Calculated properties

According to r2SCAN, Ni<sub>2</sub>Ga<sub>3</sub> (P-4c2, tetragonal) has a theoretical band gap of 0.00 eV. According to r2SCAN, (VO)2(SeO3)3 (P21/c) has a theoretical band gap of 2.20 eV. According to HSE06, BeAl2O4 (Fd-3m) has a theoretical band gap of 8.65 eV. Experiment gives BeAl2O4 (chrysoberyl, Pnma) a band gap of 9.0 eV (single crystal). At the HSE06 level, Cu<sub>2</sub>HgGeTeS<sub>3</sub> (Cm, monoclinic) shows a theoretical band gap of 0.91 eV. According to PBEsol, BiTe (P-3m1) has a theoretical band gap of 0.00 eV. At the HSE06 level, Al<sub>2</sub>CS (C222, orthorhombic) shows a theoretical band gap of 2.10 eV. At the r2SCANh level, NaBa23W7TcO48 (F-43m) shows a theoretical band gap of 2.57 eV. According to r2SCAN, Sc<sub>2</sub>Rh<sub>3</sub>Bi<sub>2</sub> (I4/mmm, tetragonal) has a theoretical band gap of 0.00 eV.